Computed values

We ran r²SCAN+rVV10 on one Cl2 molecule in amorphous GeS2 (at one cell's lowest site, centred 3.49 Å from the nearest atom of the undisturbed glass, closest contact Cl to S 2.54 Å, at rest) (remark: a learned potential made the glass; for the intact gas, which may also react with the glass) and found that its highest harmonic normal-mode frequency of the gas species with the glass network fixed is 280 cm⁻¹, its guest harm. vib. freq. (2nd highest, glass fixed) is 160 cm⁻¹, its harmonic wavenumber ν̃ of the 3rd highest guest mode in a rigid glass matrix is 140 cm⁻¹, its 4th highest harmonic eigenfrequency of the guest with the glass immobilised is 100 cm⁻¹, its 5th highest harmonic eigenfrequency of the guest with the glass immobilised is 70 cm⁻¹ and its 6th highest harmonic eigenfrequency of the guest with the glass immobilised is 50 cm⁻¹.
When one Ne atom in amorphous Al2SiO5 (at one cell's bottleneck, in a ring of 4 Al, 2 Si and 6 O atoms, centred 1.43 Å from the nearest atom of the undisturbed glass, closest contact Ne to O 2.23 Å, at the transition state) is calculated with r²SCAN+rVV10 (remark: a learned potential made the glass), the highest harmonic normal-mode frequency of the gas species with the glass network fixed is 410 cm⁻¹ and the guest harm. vib. freq. (2nd highest, glass fixed) is 170 cm⁻¹.
We ran r²SCAN+rVV10 on one N2 molecule in CaMgSi2O6 in non-crystalline form (at one cell's lowest site, centred 2.71 Å from the nearest atom of the undisturbed glass, closest contact N to Mg 2.64 Å, at rest) (remark: a learned potential made the glass) and found that its highest harmonic normal-mode frequency of the gas species with the glass network fixed is 2500 cm⁻¹, its guest harm. vib. freq. (2nd highest, glass fixed) is 200 cm⁻¹, its harmonic wavenumber ν̃ of the 3rd highest guest mode in a rigid glass matrix is 190 cm⁻¹, its 4th highest harmonic eigenfrequency of the guest with the glass immobilised is 150 cm⁻¹, its 5th highest harmonic eigenfrequency of the guest with the glass immobilised is 130 cm⁻¹ and its 6th highest harmonic eigenfrequency of the guest with the glass immobilised is 100 cm⁻¹.
When one HF molecule in SiOₓ glass (x = 1.5, simulated as Si44O66) (at one cell's bottleneck, in a ring of 8 Si and 7 O atoms, centred 1.81 Å from the nearest atom of the undisturbed glass, closest contact H to O 1.68 Å, at the transition state) is calculated with r²SCAN+rVV10 (remark: the glass is a bond-switching model), the highest harmonic normal-mode frequency of the gas species with the glass network fixed is 3480 cm⁻¹, the guest harm. vib. freq. (2nd highest, glass fixed) is 890 cm⁻¹, the harmonic wavenumber ν̃ of the 3rd highest guest mode in a rigid glass matrix is 530 cm⁻¹, the 4th highest harmonic eigenfrequency of the guest with the glass immobilised is 300 cm⁻¹ and the 5th highest harmonic eigenfrequency of the guest with the glass immobilised is 180 cm⁻¹.
When one triplet O2 molecule in amorphous Al3O3N (at one cell's lowest site, centred 2.43 Å from the nearest atom of the undisturbed glass, closest contact O to O 2.54 Å, at rest) is calculated with r²SCAN+rVV10 (remark: a learned potential made the glass; bonds of the glass change; the search can miss sites where the gas takes an electron or reacts), the highest harmonic normal-mode frequency of the gas species with the glass network fixed is 1560 cm⁻¹, the guest harm. vib. freq. (2nd highest, glass fixed) is 240 cm⁻¹, the harmonic wavenumber ν̃ of the 3rd highest guest mode in a rigid glass matrix is 210 cm⁻¹, the 4th highest harmonic eigenfrequency of the guest with the glass immobilised is 180 cm⁻¹, the 5th highest harmonic eigenfrequency of the guest with the glass immobilised is 160 cm⁻¹ and the 6th highest harmonic eigenfrequency of the guest with the glass immobilised is 70 cm⁻¹.
When one Kr atom in Ga2O3 in non-crystalline form (at one cell's lowest site, centred 0.7 Å from the nearest atom of the undisturbed glass, closest contact Kr to O 2.74 Å, at rest) is calculated with r²SCAN+rVV10 (remark: a learned potential made the glass; bonds of the glass change), the highest harmonic normal-mode frequency of the gas species with the glass network fixed is 170 cm⁻¹, the guest harm. vib. freq. (2nd highest, glass fixed) is 140 cm⁻¹ and the harmonic wavenumber ν̃ of the 3rd highest guest mode in a rigid glass matrix is 70 cm⁻¹.
When one triplet O2 molecule in Zr2Al2O7 in non-crystalline form (at one cell's bottleneck, centred 1.18 Å from the nearest atom of the undisturbed glass, closest contact O to Al 1.89 Å, at the transition state) is calculated with r²SCAN+rVV10 (remark: a learned potential made the glass; bonds of the glass change; the search can miss sites where the gas takes an electron or reacts; for the intact gas, which may also react with the glass; the gas is partly an ion, which semilocal DFT favours; some of the gas's spin passes to the glass; a lower path may be missing), the highest harmonic normal-mode frequency of the gas species with the glass network fixed is 1230 cm⁻¹, the guest harm. vib. freq. (2nd highest, glass fixed) is 500 cm⁻¹, the harmonic wavenumber ν̃ of the 3rd highest guest mode in a rigid glass matrix is 410 cm⁻¹, the 4th highest harmonic eigenfrequency of the guest with the glass immobilised is 340 cm⁻¹ and the 5th highest harmonic eigenfrequency of the guest with the glass immobilised is 300 cm⁻¹.
When one NH3 molecule in SiOₓ glass (x = 1.75, simulated as Si40O70) (at one cell's lowest site, centred 2.4 Å from the nearest atom of the undisturbed glass, closest contact N to Si 2.04 Å, at rest) is calculated with r²SCAN+rVV10 (remark: the glass is a bond-switching model), the 7th highest harmonic eigenfrequency of the guest with the glass immobilised is 750 cm⁻¹, the 8th highest harmonic eigenfrequency of the guest with the glass immobilised is 740 cm⁻¹, the 9th highest harmonic eigenfrequency of the guest with the glass immobilised is 360 cm⁻¹, the 10th highest harmonic eigenfrequency of the guest with the glass immobilised is 220 cm⁻¹, the 11th highest harmonic eigenfrequency of the guest with the glass immobilised is 210 cm⁻¹ and the 12th highest harmonic eigenfrequency of the guest with the glass immobilised is 160 cm⁻¹.